Calculated properties

| Formula | Space group | Case | expt. | Theory | Remark | Result |
|---|---|---|---|---|---|---|
| Zr2GaC | R-3m | (11-20) surface, 4.9 Å film | - | GGA-PBEsol | - | density of states within about 0.2 eV of the Fermi level 0.749 states/eV per atom |
| tetragonal SrHfO3 | I4/mcm | - | SrHfO3 (cubic perovskite, Pm-3m): band gap = 6.1 eV | HSE | - | calculated widest gap near the Fermi level 5.636 eV; calculated gap between filled and empty levels 5.636 eV |
| monoclinic MgAgInSe3 | Cm | - | - | r²SCAN | - | volume 27.5 Å³/atom |
| CaZrSi2O7 | C2 | - | - | HSE | - | calculated band gap 6.61 eV |
| CaScAu4 | - | (110) film, about 10 Å thick | - | HISS | - | density of states within about 0.2 eV of the Fermi level 0.408 states/eV per atom |
| cubic niobium monoxide (NbO) | Pm-3m | substitutional Ba impurity at the Nb site, 1 in 12 | - | GAM | doubtful: it includes the strain energy of another functional's geometry | substitution energy 3.44 eV |
| tetragonal Ga2Se2Te | I4_1md | substitutional Br impurity at the Se site, 1 in 16 | - | r2SCAN+SOC | doubtful: it includes the strain energy of another functional's geometry | substitution energy 1.37 eV |
| trigonal ordered Ga0.5Al0.5Se0.5S0.5 | P3m1 | neutral missing S atom, 36-atom cell, from the pure elements | - | DFT-LDA | doubtful: it includes the strain energy of another functional's geometry | formation energy 4.13 eV |
| In2Se5 | I4/m | neutral In vacancy, 28-atom cell, In-rich | - | r²SCAN | - | formation energy 4.08 eV |
| orthorhombic HfNi3 | Pmmn | - | - | HSE | - | calculated band gap 0.00 eV |
| tetragonal Ti5Co4Pd | P4/mmm | neutral missing Ti atom (site 3 of 3), 40-atom cell | - | r²SCAN | doubtful | net spin moment of the cell 12.69 μB |
| BaTiO3 | Amm2 | Cr substituting for Ti, 1 in 8 | - | HSE | - | calculated gap between filled and empty levels 2.539 eV; net spin moment of the cell 2 μB; largest spin moment on one atom 1.727 μB |
| triclinic Ta4VMoC4 | P-1 | substitutional Sc impurity at the Ta site (site 2 of 2), 1 in 12 | - | r²SCAN | - | substitution energy -0.31 eV |
| orthorhombic WSi3O8 | C222 | - | - | CHGNet 0.3.0 (machine-learned potential) | - | elastic Debye temperature 582.0 K |
| HfTi3Mn2 | P4/mmm | (101) surface, 5.7 Å film | - | GGA-PBEsol | doubtful | surface energy 2.33 J/m2 |
| cubic RuRhAl2 | Fm-3m | substitutional Ni impurity at the Rh site, 1 in 8 | - | AM05 | doubtful | density of states within about 0.4 eV of the Fermi level 0.358 states/eV per atom |